Computed values

Within a learned potential, on slabs that it relaxed and DFT didn't, TiBH (R-3m, #166) is found to have a weighted surface energy ⟨γ⟩ from the Wulff construction (slabs optimised with an ML potential, not with DFT) of 2.15 J m⁻², a percentage area of the dominant form in the equilibrium habit, from slabs optimised with a machine-learned interatomic potential and not DFT of 43 %, an equilibrium morphology flatness from MLFF-optimised slabs without DFT re-optimisation of 2.07, a Wulff shape elongation (MLIP-relaxed slabs, no DFT relaxation) of 1 and a sphericity of the equilibrium crystal shape from slabs relaxed with a machine-learning potential rather than DFT of 0.84.